r²SCAN with HSE06 band edges run on cubic SrTiO3 [Pm-3m], Ga on Sr's site (remark: this method missed its lab check on levels) finished: ZPL position for hole capture by a center of charge -1 = 2.60 eV, d_FC (hole capture, initial charge state -1) = 1.75 eV, mean phonon energy ħω for hole capture at q = -1 = 25 meV, lower bound on the HR factor for hole capture at charge -1 = 70.5, classical energy barrier for hole capture by multiphonon emission at charge -1 = 0.10 eV, PL FWHM (300 K, hole capture, initial charge -1) = 0.74 eV
r²SCAN+rVV10 run on Pca2_1 ZrO2 (001) slab in vacuum (6 cation layers), polar axis c, with 2 × (O replaced by 2 F) on each face per 27 Å² cell, faces named by its polarization as cut (remark: not checked against measurements; the film left that phase as it relaxed, and what it became depends on the search) finished: excess normal force per unit width per face along the 5.06 Å cell edge (positive in tension) = -4.86 N/m, half the slab's total excess 2D stress perpendicular to the 5.06 Å lattice vector (tensile positive) = -5.60 N/m, absolute in-plane excess shear stress per surface parallel to the 5.06 Å cell edge = 0.02 N/m
r2SCAN run on WC [P-6m2], O trapped at a vacancy of C (remark: not checked against measurements) finished: log₁₀(N_vac/N_host) for a trapped O fraction of 0.5 at T = 100 °C = -91.5, log₁₀(N_vac/N_host) for a trapped O fraction of 0.5 at T = 400 °C = -51.1, log₁₀(N_vac/N_host) for a trapped O fraction of 0.5 at T = 800 °C = -32.3
PBEsol (partly with r²SCAN force constants) + T-matrix and Boltzmann transport run on cubic In2O3, Mo on the In site (MoIn), C2-symmetric In site, charge +3, no free-carrier scattering, 1e20 defects/cm³ (remark: the same calculation in r2SCAN missed its lab check on dopants that give free carriers; the defect's scattering is probably a little low) finished: mean phonon-defect scattering rate τ⁻¹ at 0.5 THz from the force-constant perturbation V_K alone = 0.098 ns⁻¹, mean phonon-defect scattering rate τ⁻¹ at 1 THz from the force-constant perturbation V_K alone = 1.4 ns⁻¹, mean phonon-defect scattering rate τ⁻¹ at 1.5 THz from the force-constant perturbation V_K alone = 7.2 ns⁻¹, mean phonon-defect scattering rate τ⁻¹ at 2 THz from the force-constant perturbation V_K alone = 29 ns⁻¹, mean phonon-defect scattering rate τ⁻¹ at 3 THz from the force-constant perturbation V_K alone = 120 ns⁻¹, mean phonon-defect scattering rate τ⁻¹ at 4 THz from the force-constant perturbation V_K alone = 120 ns⁻¹
r2SCAN run on HfZrO4 [Pc], Ga on Hf's site next to a vacancy of O, polar orthorhombic phase, Hf and Zr in alternate (001) planes, charge +1, on the O site with 2 Hf at 2.04 to 2.14 Å and 1 Zr at 2.17 Å, atom: Hf with 6 O at 2.05 to 2.17 Å, 2.3 Å from the defect finished: QTAIM atomic charge of Hf in the ground state = 2.61 e, Hf Bader charge variation ΔQ with respect to the perfect lattice = -0.06 e
r2SCAN run on H_i in a-In-Ga-Zn-O (In:Ga:Zn = 5:1:6), charge +1, as a hydroxyl whose O is bonded to In at 2.15 Å, In at 2.19 Å, In at 2.37 Å, with the next O 2.42 Å from H (remark: a learned potential made the glass; this method's wavenumbers just missed their lab check) finished: ω(O-H), harmonic stretch = 3652 1/cm, O–H bond length = 0.971 Å, Bader charge of H = 0.58 e
HSE06 run on amorphous ZrO2/amorphous Al2O3 heterostructure, Zr atom (bonded to 5 O at 1.99 to 2.32 Å; 2.3 Å from the defect's centre; 2.0 Å into the amorphous ZrO2 from the interface) at an O vacancy (charge +2; 3.1 Å into the amorphous ZrO2 from the interface) in a stack (remark: one small model of the interface; includes a wider rearrangement of the stack) finished: q_IAO(Zr) in the ground state = 1.66 e
transition-state theory on rev-vdW-DF2//r²SCAN+rVV10 run on amorphous Si3N4 film surface with NH2 and NH site densities of 4.3 and 4.3 nm⁻², respectively, tetrakis(dimethylamido)hafnium adsorbed on a full inhibitor layer of pivalic acid (bound by tBuCOOH + NH2* → C5H9O2* + NH3; 3.4 per nm²), less one molecule per cell,, 1.16 nm² cell (remark: not checked against measurements; one patch of a glass that a learned potential made; the slab has a lower form; with estimated vibrations) finished: log10 of the rate coefficient for molecular desorption in s⁻¹ at 150 °C = 11.9
PBEsol ΔSCF on r²SCAN+rVV10 geometries run on amorphous Al2O3 bearing 7.2 OH groups per square nanometer, Si atom (in Br3Si; bonded to 3 Br, and to O of the surface) of reacted SiBr4 (split into Br3HOSi (with OH from the slab, with no bond to the surface) and Br (on Al)), coverage 0.90 per nm² (remark: not checked against measurements; one small patch, and a learned potential made the glass; the surface is metastable, as it has a lower form; other products may be lower) finished: Si 2p3/2 binding energy shift relative to Si bonded to 4 Br in gas-phase SiBr4 = -1.56 eV
r2SCAN run on AlSb [F-43m], slip by 1/2[1-10] on (111), in the shuffle set, with 2×10²⁰ free holes per cm³ finished: magnitude of the slip vector = 4.368 Å
HSE06 ΔSCF on r²SCAN geometries run on low-density non-crystalline InGaZnO4 (mass density 5.53 g/cm³), O atom (of a hydroxyl; neighbours Zn at 2.05 Å (which has 4 O), In at 2.12 Å (5 O); H at 0.967 Å; 0.97 Å from the defect) at interstitial H (charge +1; as a hydroxyl; nearest metals In at 2.5 Å, Zn at 2.6 Å, Zn at 2.8 Å, Ga at 2.9 Å and Zn at 3.2 Å) (remark: a learned potential made the glass; without the cell's charged background, about 0.2 eV higher per unit of positive charge) finished: core-electron binding energy shift ΔCEBE of O 1s from the O mean in the defect-free film = 1.39 eV
HSE06 on r²SCAN geometries run on non-crystalline In-Zn oxide of metal composition In:Zn = 1:1, O atom (bonded to 2 In and 2 Zn; 3.89 Å from the defect) at interstitial H (charge +1; as a hydroxyl; nearest metals Zn at 2.5 Å, Zn at 2.6 Å, Zn at 2.6 Å, Zn at 2.7 Å and Zn at 2.7 Å) (remark: such values missed their lab check; a learned potential made the glass; the structure isn't a minimum in HSE06; includes a lasting rearrangement of the glass) finished: ¹⁷O quadrupolar coupling constant C_Q = 1.83 MHz
r2SCAN run on amorphous phase of In-Ga-Zn-O with 1:2:1 cation stoichiometry, O atom (bonded to 1 In and 2 Ga; 3.98 Å from the defect) at an O vacancy holding one H (charge -1; as H on metal; the missing O was bonded to 1 In, 2 Ga and 1 Zn; nearest metals Ga at 1.6 Å, In at 1.8 Å, Ga at 2.1 Å, Zn at 2.6 Å and Zn at 3.6 Å) (remark: such values missed their lab check; a learned potential made the glass; metals trap two of the electrons, and in HSE06 such forms are almost never as stable as charge +1) finished: ¹⁷O quadrupolar coupling constant C_Q = 5.49 MHz, EFG tensor asymmetry = 0.56
harmonic transition-state theory on RPBE//rev-vdW-DF2 run on the reaction CNC(CH2)NC* → CH2CNC* + CN* on Co/Si-terminated CoSi(100) finished: log10 of the rate constant of the forward reaction in s⁻¹ at 200 °C = -2.9, log10 of the rate constant of the forward reaction in s⁻¹ at 300 °C = -0.2, log10 of the rate constant of the forward reaction in s⁻¹ at 400 °C = 1.6, base-10 logarithm of the per-site reverse rate constant in s⁻¹ at 300 °C and unit coverages = 2.3
PBE0-D3(BJ) run on the gas-phase reaction ZnCl(NiPr2) → ZnCl(NHiPr) + propene (remark: not checked against measurements) finished: ΔH‡ (298 K), one step = 257.2 kJ mol⁻¹, activation entropy ΔS‡ at T = 298 K and p = 1 bar for a single step = -7 J/(mol K)
PBE0-D3(BJ) on r²SCAN+rVV10 geometries run on non-crystalline Si4O5N2, one NH3 molecule, at one cell's bottleneck, in a ring of 7 Si, 3 N and 4 O atoms, centred 2.03 Å from the nearest atom of the undisturbed glass, closest contact H to O 1.94 Å (remark: not checked against measurements; a learned potential made the glass; a lower path may be missing) finished: gas permeation barrier, taken as the maximum insertion energy along the easiest path through the glass with respect to the free gas = 1.47 eV, diffusion barrier (highest point on the lowest-barrier path through the glass, relative to the lowest-energy site) = 2.31 eV
r²SCAN+rVV10 run on hydroxylated monoclinic HfO2(-111), with 2.3 terminal OH and 2.3 bridging OH per nm², surface O atom (bonded to Hf, and to Mo of the adsorbate; accepting an H bond from O; level with the adsorbate-free surface's top heavy atom) beside the adsorbed product of the step O-H* + Mo(NtBu)2(NMe2)2 → O-Mo(NtBu)2(NMe2)* + HNMe2, coverage 0.76 per nm² (remark: the product may have lower forms) finished: O–Hf bond length = 2.07 Å, r(O_surf–Mo_ads) = 1.86 Å, accepted H-bond length (H···acceptor, O donor) = 1.90 Å
r²SCAN+rVV10//rev-vdW-DF2 run on reaction Ir(EtCp)(chd)* + O* → Ir(chd)* + cyclo[C(CH2CH3)(O)CHCHCHCH]* on Ir(111), chd: 1,3-cyclohexadiene (remark: the same calculation in rev-vdW-DF2 missed its lab check; the path may rise further; only an estimate, as no saddle converged) finished: E_act vs. separately adsorbed reactants = 1.06 eV
r²SCAN-D4//ωB97X-D3(BJ) run on removal of one oxygen atom from an isolated TaO2H molecule to leave Ta(O)H (remark: not checked against measurements; a ground state's spin is unsure) finished: energy required to break the bond at T = 0 K = 7.30 eV
TASK on r²SCAN geometries run on β-Ga2O3 (C2/m) with Ce on 2.5% of the Ga sites (9.5×10²⁰ cm⁻³), periodic array of neutral dopants, site beside 6 O, at the undoped r2SCAN lattice, no spin-orbit coupling (remark: not checked against measurements; dopant states pin the Fermi level, so the carrier count is an estimate) finished: root-mean-square matrix element for electron scattering by dopants, multiplied by the cell volume, at wavevector transfer 0.67 Å⁻¹ and 1.19 eV from the band edge = 31 eV Å³
scalar-relativistic Hartree-Fock run on an isolated pair of neutral P and Au atoms, lowest electronic state found, head-on collision, by centre-of-mass energy (remark: not checked against measurements) finished: minimum approach distance at an energy of 1000 eV = 0.589 Å, minimum approach distance at an energy of 3000 eV = 0.4129 Å
RPBE//r²SCAN+rVV10 run on otherwise H-covered Si(110), reaction Br* + H* → HBr(g) (recombinative desorption) at two bonded surface atoms (Ge-Br and Ge-H), 1.25 nm² cell (remark: r2SCAN+rVV10 missed its lab check on barriers) finished: E_act = 1.72 eV, reverse activation barrier measured from the adsorbed final state = 0.04 eV, max(E_j − E_i) over all states i and later states j of the reaction path, including the desorbed state = 1.72 eV
PBEsol on rescaled r²SCAN geometries run on Al1 Rh1 [Pm-3m, cubic], isolated [111] nanowire with a diameter of 0.96 nm, made, 28 atoms per repeat, as Al14Rh14, 300 K, current along the wire (remark: not checked against measurements) finished: conductance in the ballistic limit = 5.12 G₀, Sharvin conductance per unit area = 0.555 ×10¹⁵ S/m², specific ballistic conductance (G/A) divided by its bulk value = 1.29, σ/σ_bulk in the constant relaxation time approximation with τ = τ_bulk = 0.396
HSE06//r²SCAN+rVV10 run on bare 2×2-reconstructed Si(111) containing adatoms and rest atoms, following hydrogen adsorption to 7.8 × 10¹⁴ cm⁻², reaction H(g) → H(surface), 1.53 nm² cell (remark: r2SCAN+rVV10 missed its lab check on metals; a rebuilt layer, which a real surface needn't reach) finished: cumulative average reaction energy up to this coverage, starting from zero = -3.24 eV